First-principles data

We ran r2SCAN on Mn4Bi3Sb [P-6m2] and found that its volume is 24 Å³ per atom.

When K3As7 [P-3, no. 147] is calculated with r2SCAN+rVV10, the net spin moment is 0.0 μB/atom.

We ran PBE on CeTiS2 [P-3m1] and found that its theoretical density is 5.53 g/cm3, its energy relative to competing phases is 230 meV/atom, its cohesive energy of the solid is 5.49 eV atom⁻¹ and its total DOS at the Fermi energy is 1.49 per eV per atom.

We ran PBEsol+DMFT at 600 K, paramagnetic on Sr2MnCrO6 [Fm-3m] (double counting: following, kelvin: 600) and found that its paramagnetic bandgap E_g calculated with DMFT is 0.0 eV, its largest persistent on-site moment along one axis in the paramagnetic DMFT solution is 2.8 Bohr magnetons and its largest DMFT instantaneous local moment m_inst along the spin quantisation axis is 3.06 Bohr magnetons.